Relaxed structures from a DFT study of a regular O atom near the interface of SiO2 on Si(110)

They can include metastable forms and reference structures, such as a clean host or a free molecule. Learned potentials proposed many of the starting structures, and made any amorphous part.

A reaction's end (H7O73Si152, charge +1), relaxed in r2SCAN:
232
Lattice="10.8886 0 0 0 11.5491 0 -0.1241 0.8352 31.0585" pbc="T T T"
Si 1.518 4.105 0.532
Si 1.491 0.323 0.613
Si 7.981 6.097 0.633
Si 2.866 6.053 0.672
Si 1.432 7.904 0.667
Si 2.72 9.875 0.69
Si 6.622 0.175 0.838
Si 7.902 2.149 0.754
Si 2.896 2.207 0.771
Si 6.68 4.149 0.82
Si 8.084 9.91 0.804
Si 6.681 8.034 0.853
Si 0.04 4.131 2.439
Si 0.024 0.284 2.502
Si 9.536 2.201 2.48
Si 9.523 6.046 2.455
Si 0.006 7.958 2.555
Si 9.545 9.902 2.625
Si 4.074 6.039 2.688
Si 3.99 9.886 2.682
Si 5.346 0.252 2.772
Si 4.05 2.208 2.786
Si 5.41 4.113 2.771
Si 5.382 7.995 2.772
Si 1.303 0.281 4.517
Si 8.178 2.195 4.475
Si 1.295 4.128 4.482
Si 8.19 6.045 4.461
Si 1.308 7.962 4.534
Si 6.819 0.265 4.584
Si 2.643 2.206 4.623
Si 6.837 4.125 4.595
Si 2.666 6.04 4.557
Si 6.826 7.971 4.599
Si 2.645 9.896 4.58
Si 8.184 9.896 4.56
Si 9.508 2.195 6.432
Si 10.854 4.128 6.431
Si 9.501 6.051 6.431
Si 5.426 0.274 6.487
Si 10.86 0.272 6.462
Si 4.062 2.203 6.499
Si 5.436 4.123 6.492
Si 4.063 6.042 6.464
Si -0.026 7.966 6.474
Si 5.429 7.969 6.496
Si 4.06 9.896 6.474
Si 9.512 9.894 6.494
Si 1.349 0.272 8.384
Si 6.779 0.271 8.41
Si 2.704 2.2 8.413
Si 8.138 2.197 8.361
Si 1.341 4.124 8.36
Si 6.782 4.123 8.413
Si 2.709 6.045 8.39
Si 8.136 6.051 8.364
Si 1.35 7.969 8.394
Si 6.774 7.972 8.425
Si 2.71 9.895 8.409
Si 8.137 9.895 8.405
Si 4.059 2.198 10.335
Si 9.508 2.195 10.281
Si -0.026 4.126 10.284
Si 5.42 4.123 10.334
Si 4.063 6.048 10.319
Si 9.505 6.053 10.284
Si -0.013 7.971 10.322
Si 4.06 9.895 10.345
Si 9.513 9.893 10.316
Si -0.019 11.819 10.307
Si 5.418 11.82 10.332
Si 5.422 7.974 10.355
Si 2.682 2.196 12.242
Si 8.144 2.193 12.205
Si 1.333 4.13 12.213
Si 6.791 4.124 12.246
Si 2.7 6.051 12.235
Si 8.148 6.053 12.212
Si 8.161 9.894 12.242
Si 1.333 11.814 12.244
Si 6.791 11.809 12.241
Si 1.338 7.975 12.264
Si 6.789 7.982 12.28
Si 2.7 9.898 12.276
Si 4.072 2.181 14.137
Si 9.523 2.191 14.107
Si -0.025 4.122 14.134
Si 4.086 6.066 14.14
Si 9.503 6.058 14.132
Si 5.413 4.111 14.161
Si -0.019 7.974 14.201
Si 5.419 7.993 14.214
Si 4.041 9.902 14.228
Si 9.502 9.89 14.179
Si -0.021 11.814 14.174
Si 5.421 11.82 14.157
Si 8.21 2.198 16.039
Si 1.46 4.104 15.966
Si 8.075 6.05 15.998
Si 2.717 6.063 16.036
Si 2.771 2.162 16.079
Si 6.785 4.093 16.069
Si 8.082 9.905 16.064
Si 1.325 11.846 16.117
Si 6.785 11.852 16.07
Si 1.304 7.966 16.167
Si 6.71 7.987 16.195
Si 2.672 9.897 16.182
Si 9.502 5.938 17.821
Si 9.634 2.326 17.941
Si 0.172 4.19 17.866
Si 4.118 2.179 18.026
Si 5.452 4.109 18.025
Si 4.03 5.985 17.975
Si 10.685 7.96 18.019
Si 9.42 9.958 17.969
Si 5.459 11.797 18.016
Si -0.047 11.818 18.055
Si 5.286 7.938 18.156
Si 3.994 9.972 18.167
O 8.588 2.759 19.148
O 8.591 5.515 19.141
H 3.21 2.186 19.213
O 0.999 4.335 19.303
O 3.087 5.956 19.324
O 6.432 11.71 19.347
O 6.366 4.134 19.409
O 8.533 10.082 19.362
O 0.86 11.605 19.417
O 6.098 7.672 19.589
O 3.129 10.273 19.554
Si 7.953 4.139 19.719
Si 1.901 5.332 20.215
Si 0.281 7.92 20.306
Si 7.436 10.844 20.265
Si 1.77 10.654 20.365
O 1.029 6.559 20.808
O 1.058 9.265 20.783
H 9.842 7.943 20.949
Si 6.106 8.185 21.114
O 6.662 9.705 21.119
O 8.289 4.123 21.278
O 8.105 11.881 21.313
O 2.509 4.506 21.453
O 1.975 11.458 21.746
O 4.621 8.218 21.781
O 6.972 7.2 22.092
O 3.128 2.1 22.384
O 4.969 3.993 22.367
Si 3.374 3.693 22.516
Si 8.743 4.603 22.727
Si 7.717 0.838 22.797
O 6.62 2.015 22.793
O 9.193 6.167 22.807
Si 2.11 0.978 22.944
O 9.994 3.735 23.246
Si 8.097 7.271 23.268
O 0.733 1.694 23.421
Si 6.101 3.419 23.387
Si 4.439 8.337 23.385
O 8.414 8.863 23.448
O 9.045 1.294 23.577
O 7.394 4.37 23.62
O 7.036 11.177 23.593
O 3.185 9.264 23.764
Si 10.239 2.299 23.952
O 2.945 4.066 24.048
O 4.128 6.861 24.003
O 5.807 8.938 24.031
Si 7.224 9.712 24.193
O 2.697 11.775 24.261
H 0.383 9.22 24.414
O 0.776 10.066 24.636
O 5.356 3.277 24.836
O 7.818 6.847 24.835
Si 2.378 10.262 24.75
Si 3.903 3.805 25.332
Si 3.619 6.697 25.533
O 10.173 2.552 25.573
O 2.013 6.953 25.64
O 7.581 9.905 25.764
O 10.29 7.181 25.9
O 9.092 4.902 26.141
O 4.01 5.231 26.105
Si 8.815 6.5 26.059
H 6.676 0.705 26.267
O 3.258 2.687 26.295
O 2.851 10.017 26.291
O 4.376 7.844 26.373
Si 9.49 3.453 26.715
Si 0.805 7.036 26.701
Si 6.76 10.885 26.772
O 5.294 10.286 26.984
Si 4.061 9.275 27.061
O 8.125 2.805 27.361
O 8.138 7.049 27.42
O 1.372 1.302 27.587
O 0.832 5.728 27.635
Si 2.648 2.28 27.715
O 1.02 8.276 27.704
O 10.431 3.56 28.052
O 7.474 10.886 28.229
O 9.849 12.05 28.365
O 2.161 3.622 28.493
O 9.688 9.43 28.479
O 3.751 1.493 28.611
Si 0.785 4.46 28.604
O 3.841 8.89 28.626
Si 7.411 3.392 28.668
O 7.408 4.968 28.733
Si 7.425 6.587 28.778
Si 0.538 12.116 28.752
O 5.951 2.836 28.908
O 5.907 7.137 28.863
Si 0.356 9.169 28.853
O 1.103 10.611 28.928
Si 8.925 10.8 28.874
Si 4.75 7.993 29.624
Si 4.788 2.042 29.712
H 9.272 2.581 29.824
O 8.368 2.885 30.035
O 8.31 7.005 30.079
O 0.609 1.348 30.184
O 0.536 4.853 30.154
O 0.453 8.508 30.321
O 3.767 6.983 30.426
O 5.526 0.877 30.549
O 8.854 10.896 30.482
O 5.512 8.995 30.636
H 3.53 10.714 30.599
O 4.001 3.032 30.708
H 5.603 4.994 30.743

A reaction's end (H7O73Si152, charge +1), relaxed in HSE06:
232
Lattice="10.8886 0 0 0 11.5491 0 -0.1241 0.8352 31.0585" pbc="T T T"
Si 1.541 4.107 0.527
Si 1.518 0.315 0.62
Si 7.999 6.157 0.646
Si 8.133 2.471 0.658
Si 2.879 6.057 0.681
Si 1.434 7.896 0.675
Si 2.718 9.859 0.729
Si 2.91 2.205 0.779
Si 8.118 9.906 0.807
Si 6.663 4.259 0.864
Si 6.677 8.058 0.871
Si 6.437 11.491 0.895
H 7.047 1.409 1.125
Si 0.046 0.293 2.502
Si 9.593 2.23 2.505
Si 0.081 4.159 2.452
Si 9.531 6.057 2.472
Si 0.011 7.966 2.566
Si 9.56 9.919 2.64
Si 4.065 6.035 2.709
Si 3.931 9.829 2.744
Si 5.244 0.204 2.844
Si 4.041 2.217 2.799
Si 5.41 4.12 2.807
Si 5.38 7.986 2.794
Si 1.301 0.287 4.528
Si 8.181 2.204 4.459
Si 1.304 4.142 4.502
Si 8.197 6.049 4.472
Si 6.822 0.264 4.574
Si 2.641 2.214 4.638
Si 6.844 4.132 4.616
Si 2.667 6.054 4.58
Si 1.285 7.954 4.561
Si 6.831 7.97 4.612
Si 2.609 9.883 4.635
Si 8.184 9.896 4.563
Si 9.499 2.196 6.427
Si 10.848 4.128 6.436
Si 9.493 6.048 6.445
Si 5.429 0.279 6.483
Si 10.854 0.277 6.466
Si 4.065 2.206 6.505
Si 5.436 4.126 6.503
Si 4.068 6.049 6.476
Si 5.432 7.973 6.506
Si 10.846 7.963 6.493
Si 4.062 9.899 6.491
Si 9.509 9.898 6.498
Si 1.348 0.275 8.383
Si 6.777 0.275 8.407
Si 2.703 2.202 8.413
Si 8.135 2.2 8.358
Si 1.34 4.124 8.36
Si 6.778 4.124 8.421
Si 2.706 6.047 8.393
Si 8.129 6.051 8.371
Si 1.349 7.972 8.397
Si 6.775 7.975 8.431
Si 2.709 9.899 8.417
Si 8.134 9.899 8.406
Si 4.057 2.199 10.333
Si 9.508 2.197 10.274
Si -0.027 4.128 10.28
Si 5.415 4.124 10.335
Si 4.061 6.05 10.318
Si 9.506 6.054 10.28
Si -0.015 7.974 10.32
Si 4.059 9.897 10.348
Si 9.513 9.895 10.311
Si -0.021 11.821 10.303
Si 5.415 11.822 10.326
Si 5.419 7.976 10.355
Si 2.678 2.197 12.233
Si 8.142 2.195 12.193
Si 1.333 4.132 12.205
Si 6.791 4.126 12.238
Si 2.698 6.054 12.23
Si 8.147 6.055 12.203
Si 8.159 9.896 12.233
Si 1.332 11.814 12.235
Si 6.792 11.81 12.229
Si 1.338 7.977 12.257
Si 6.789 7.983 12.275
Si 2.699 9.899 12.273
Si 4.073 2.182 14.118
Si 9.524 2.191 14.09
Si -0.026 4.123 14.122
Si 5.411 4.113 14.146
Si 4.086 6.069 14.13
Si 9.503 6.06 14.117
Si 5.42 11.82 14.141
Si -0.019 7.976 14.188
Si 5.419 7.995 14.206
Si 4.041 9.903 14.219
Si 9.501 9.889 14.166
Si -0.023 11.814 14.159
Si 1.466 4.104 15.944
Si 8.211 2.198 16.016
Si 6.79 4.093 16.042
Si 2.717 6.066 16.023
Si 8.071 6.053 15.975
Si 8.077 9.905 16.044
Si 6.786 11.853 16.048
Si 2.775 2.162 16.056
Si 1.329 11.848 16.094
Si 1.301 7.966 16.151
Si 6.705 7.988 16.187
Si 2.669 9.897 16.166
Si 0.177 4.194 17.841
Si 9.502 5.937 17.791
Si 9.641 2.33 17.911
Si 9.42 9.966 17.945
Si 4.128 2.179 17.996
Si 5.464 4.104 17.996
Si 4.036 5.976 17.959
Si 10.675 7.962 17.993
Si -0.044 11.823 18.026
Si 5.457 11.792 17.991
Si 5.277 7.938 18.152
Si 3.985 9.976 18.153
O 8.601 2.759 19.117
O 8.592 5.508 19.103
H 3.221 2.191 19.18
O 0.997 4.34 19.277
O 3.104 5.918 19.308
O 8.542 10.102 19.337
O 6.425 11.695 19.317
O 6.38 4.123 19.373
O 0.859 11.615 19.386
O 3.124 10.297 19.533
O 6.08 7.672 19.584
Si 7.964 4.134 19.69
Si 1.902 5.325 20.195
Si 7.435 10.845 20.242
Si 0.284 7.922 20.276
Si 1.76 10.667 20.342
O 1.057 9.27 20.734
O 1.046 6.569 20.764
H 9.853 7.938 20.932
Si 6.113 8.183 21.109
O 6.676 9.696 21.089
O 8.307 4.123 21.244
O 8.083 11.888 21.291
O 2.482 4.506 21.448
O 1.933 11.459 21.731
O 4.635 8.226 21.784
O 6.98 7.204 22.086
O 4.934 3.96 22.342
O 3.067 2.098 22.365
Si 3.339 3.681 22.508
Si 8.723 4.594 22.707
Si 7.694 0.825 22.781
O 6.602 2.004 22.784
O 9.182 6.153 22.794
Si 2.062 0.973 22.936
O 9.949 3.712 23.25
Si 8.097 7.26 23.272
O 0.69 1.679 23.43
Si 6.073 3.408 23.362
Si 4.453 8.341 23.386
O 8.421 8.85 23.448
O 9.018 1.267 23.567
O 7.352 4.378 23.564
O 7.016 11.153 23.557
O 3.217 9.288 23.76
Si 10.195 2.281 23.965
O 2.932 4.056 24.041
O 4.113 6.874 24
O 5.828 8.913 24.037
Si 7.234 9.705 24.184
O 2.67 11.777 24.245
H 0.43 9.175 24.413
O 0.798 10.027 24.642
Si 2.392 10.263 24.749
O 5.341 3.276 24.813
O 7.835 6.835 24.838
Si 3.897 3.806 25.322
Si 3.61 6.701 25.529
O 10.109 2.524 25.578
O 2.009 6.962 25.645
O 7.601 9.929 25.743
O 10.292 7.127 25.931
O 9.049 4.868 26.145
O 4.004 5.234 26.084
Si 8.81 6.463 26.074
H 6.669 0.717 26.251
O 3.261 2.697 26.298
O 2.885 10.03 26.283
O 4.372 7.838 26.376
Si 9.472 3.433 26.748
Si 0.813 7.034 26.721
Si 6.778 10.898 26.756
O 5.326 10.271 26.979
Si 4.085 9.275 27.056
O 8.135 7.023 27.432
O 8.152 2.797 27.464
O 1.4 1.296 27.596
Si 2.662 2.288 27.72
O 0.908 5.763 27.69
O 1.004 8.298 27.695
O 10.495 3.59 27.998
O 7.5 10.905 28.206
O 9.892 12.034 28.358
O 2.19 3.622 28.514
O 9.687 9.434 28.528
O 3.767 1.507 28.618
Si 0.813 4.463 28.607
O 3.876 8.895 28.625
Si 7.472 3.366 28.807
O 7.437 4.961 28.803
Si 7.44 6.565 28.801
Si 0.566 12.113 28.76
O 5.953 2.864 28.904
O 5.926 7.131 28.893
Si 0.361 9.176 28.862
O 1.123 10.604 28.944
Si 8.94 10.825 28.869
Si 4.774 8.003 29.63
Si 4.808 2.075 29.696
O 8.316 7.03 30.101
O 0.689 1.317 30.193
O 8.29 2.893 30.164
O 0.565 4.853 30.163
O 0.472 8.507 30.329
O 5.538 0.885 30.533
O 3.789 7.014 30.453
O 8.826 10.93 30.479
O 5.532 9.012 30.643
O 4.034 3.02 30.745
H 3.57 10.696 30.675
H 5.622 5.031 30.763

A reaction's end (H7O73Si152, charge +1), relaxed in HSE06:
232
Lattice="10.8886 0 0 0 11.5491 0 -0.1241 0.8352 31.0585" pbc="T T T"
Si 1.517 4.101 0.549
Si 1.501 0.321 0.652
Si 2.863 6.05 0.693
Si 7.979 6.099 0.653
Si 1.434 7.904 0.683
Si 2.724 9.872 0.726
Si 2.899 2.209 0.804
Si 7.901 2.151 0.788
Si 6.681 4.152 0.848
Si 8.068 9.914 0.822
Si 6.61 0.181 0.866
Si 6.674 8.031 0.875
Si 0.021 0.283 2.526
Si 9.538 2.201 2.508
Si 0.037 4.132 2.453
Si 9.521 6.046 2.472
Si 0.002 7.959 2.565
Si 9.542 9.902 2.636
Si 4.072 6.037 2.707
Si 3.99 9.884 2.713
Si 5.34 0.253 2.799
Si 4.055 2.212 2.813
Si 5.412 4.117 2.795
Si 5.378 7.994 2.793
Si 1.302 0.281 4.534
Si 8.177 2.195 4.492
Si 1.292 4.129 4.493
Si 8.191 6.046 4.474
Si 1.304 7.962 4.544
Si 6.822 0.265 4.6
Si 2.639 2.209 4.639
Si 6.84 4.127 4.614
Si 2.662 6.041 4.571
Si 6.827 7.97 4.613
Si 2.64 9.895 4.601
Si 8.183 9.895 4.571
Si 9.508 2.196 6.443
Si 10.851 4.128 6.439
Si 9.501 6.052 6.44
Si 5.424 0.275 6.496
Si 10.857 0.272 6.472
Si 4.062 2.203 6.508
Si 5.433 4.123 6.502
Si 4.062 6.043 6.472
Si 5.427 7.969 6.505
Si 10.861 7.967 6.482
Si 4.06 9.896 6.486
Si 9.511 9.894 6.501
Si 1.35 0.272 8.388
Si 6.778 0.272 8.414
Si 2.703 2.2 8.417
Si 8.135 2.198 8.366
Si 1.342 4.124 8.363
Si 6.781 4.124 8.418
Si 2.707 6.045 8.394
Si 8.134 6.052 8.366
Si 1.35 7.969 8.396
Si 6.774 7.972 8.43
Si 2.709 9.895 8.415
Si 8.135 9.895 8.408
Si 4.06 2.198 10.334
Si 9.509 2.195 10.28
Si -0.027 4.126 10.281
Si 5.419 4.123 10.333
Si 4.063 6.049 10.318
Si 9.506 6.053 10.28
Si -0.014 7.972 10.319
Si 4.061 9.895 10.346
Si 9.513 9.893 10.313
Si -0.021 11.819 10.306
Si 5.417 11.82 10.331
Si 5.421 7.974 10.356
Si 2.679 2.196 12.234
Si 8.143 2.193 12.199
Si 1.333 4.131 12.206
Si 6.792 4.125 12.238
Si 2.699 6.052 12.23
Si 8.148 6.054 12.204
Si 8.16 9.894 12.236
Si 1.334 11.813 12.236
Si 6.793 11.809 12.235
Si 1.339 7.975 12.256
Si 6.79 7.982 12.276
Si 2.7 9.898 12.272
Si 4.074 2.181 14.12
Si 9.525 2.189 14.095
Si -0.025 4.122 14.124
Si 5.412 4.112 14.145
Si 4.087 6.068 14.129
Si 9.505 6.059 14.117
Si 5.421 11.819 14.145
Si -0.018 7.975 14.188
Si 5.42 7.993 14.206
Si 4.042 9.902 14.219
Si 9.502 9.889 14.168
Si -0.021 11.813 14.161
Si 1.467 4.104 15.946
Si 8.211 2.196 16.021
Si 6.792 4.091 16.041
Si 2.719 6.065 16.023
Si 8.073 6.053 15.976
Si 8.078 9.903 16.047
Si 2.776 2.162 16.058
Si 1.305 7.966 16.15
Si 1.331 11.847 16.096
Si 6.784 11.851 16.055
Si 6.706 7.987 16.187
Si 2.672 9.897 16.167
Si 0.178 4.193 17.841
Si 9.504 5.937 17.791
Si 9.641 2.33 17.914
Si 9.42 9.966 17.946
Si 4.128 2.179 17.998
Si 5.465 4.103 17.992
Si 4.038 5.975 17.957
Si 10.678 7.963 17.992
Si -0.045 11.823 18.026
Si 5.458 11.792 18
Si 5.279 7.937 18.151
Si 3.985 9.973 18.156
O 8.608 2.76 19.128
O 8.596 5.509 19.107
H 3.222 2.194 19.184
O 0.996 4.339 19.279
O 3.109 5.915 19.31
O 8.545 10.103 19.343
O 6.428 11.701 19.328
O 6.381 4.122 19.369
O 0.855 11.611 19.39
O 3.115 10.278 19.539
O 6.084 7.675 19.584
Si 7.963 4.137 19.689
Si 1.906 5.322 20.193
Si 7.439 10.847 20.246
Si 0.283 7.914 20.274
Si 1.753 10.658 20.342
O 1.053 6.568 20.767
O 1.037 9.27 20.755
H 9.85 7.92 20.929
Si 6.117 8.185 21.108
O 6.676 9.7 21.094
O 8.29 4.132 21.248
O 8.095 11.882 21.302
O 2.486 4.499 21.445
O 1.92 11.447 21.738
O 4.641 8.221 21.789
O 6.991 7.21 22.083
O 4.941 3.957 22.345
O 3.077 2.09 22.363
Si 3.345 3.677 22.503
Si 8.719 4.599 22.706
Si 7.701 0.823 22.788
O 6.612 2.003 22.787
O 9.186 6.154 22.801
Si 2.068 0.971 22.932
O 9.948 3.711 23.237
Si 8.104 7.268 23.271
O 0.692 1.675 23.42
Si 6.079 3.405 23.365
Si 4.46 8.338 23.39
O 8.431 8.859 23.448
O 9.024 1.264 23.584
O 7.358 4.375 23.577
O 7.019 11.154 23.567
O 3.239 9.305 23.76
Si 10.202 2.288 23.955
O 2.935 4.046 24.037
O 4.108 6.874 24.004
O 5.838 8.905 24.041
H 0.39 9.605 23.973
Si 7.238 9.704 24.19
O 2.651 11.764 24.243
O 5.344 3.264 24.815
O 7.826 6.844 24.834
O 0.832 9.868 24.78
Si 2.403 10.249 24.768
Si 3.897 3.797 25.318
Si 3.604 6.691 25.533
O 10.137 2.549 25.572
O 2.004 6.926 25.656
O 7.605 9.928 25.749
O 10.273 7.152 25.934
O 9.05 4.888 26.149
O 4.016 5.224 26.08
Si 8.801 6.489 26.073
O 3.257 2.687 26.292
O 2.901 10.049 26.3
H 6.64 12.248 26.254
O 4.358 7.832 26.38
Si 9.483 3.456 26.727
Si 0.797 7.057 26.71
Si 6.776 10.885 26.767
O 5.34 10.237 27.01
Si 4.081 9.263 27.075
O 8.139 2.8 27.41
O 8.11 7.036 27.429
O 1.389 1.314 27.624
Si 2.66 2.301 27.722
O 0.836 5.778 27.688
O 1.018 8.31 27.694
O 10.453 3.586 28.033
O 7.508 10.92 28.209
O 9.873 12.068 28.414
O 2.173 3.651 28.479
O 9.701 9.45 28.514
O 3.772 1.529 28.616
Si 0.795 4.482 28.609
O 3.854 8.879 28.636
Si 7.426 3.395 28.71
O 7.43 4.967 28.779
Si 7.422 6.584 28.801
Si 0.562 12.124 28.788
O 5.901 7.115 28.891
Si 0.372 9.183 28.863
Si 8.937 10.818 28.893
O 5.965 2.853 28.952
O 1.121 10.621 28.952
Si 4.75 7.983 29.644
Si 4.791 2.062 29.737
H 9.246 2.509 29.875
O 8.376 2.892 30.082
O 8.3 7.015 30.1
O 0.636 1.345 30.222
O 0.551 4.834 30.169
O 0.48 8.515 30.326
O 3.761 6.985 30.449
O 8.818 10.91 30.496
O 5.518 0.896 30.578
H 3.538 10.716 30.64
O 3.99 3.039 30.731
O 5.513 8.981 30.655
H 5.604 4.988 30.773
